First-principles data

HSE predicts that Al_Ga-O_i in InGaZnO4 (P2/m, No. 10) (Ga and Zn ordered in rows, charge +1, spin 1/2, about Cs symmetry, nucleus: Al with 5 O at 1.81 to 1.95 Å, part of the defect, 1.95 Å from the atom with the most spin) has a ²⁷Al quadrupolar coupling constant of 1.81 MHz, a nuclear quadrupole coupling asymmetry η of 0.18, an integrated spin magnetization in the atom's Voronoi volume of -0.002 electrons, a s-projected spin magnetization within the atom's PAW sphere of -0.001 electrons and a local p-channel spin population (PAW-sphere projection) of -0.002 electrons. PBEsol on HSE06 geometries predicts that a Pt_i center in α-quartz SiO2 (charge +1, spin 1/2, about C2 symmetry, nucleus: Si with 4 O at 1.60 to 1.64 Å, 3.28 Å from the atom with the most spin, mean of 2 alike) (remark: the isotropic part lacks core polarization) has a Si-29 contact hyperfine constant of 2.35 MHz and a b(²⁹Si) (A∥ = a + 2b) of -0.34 MHz.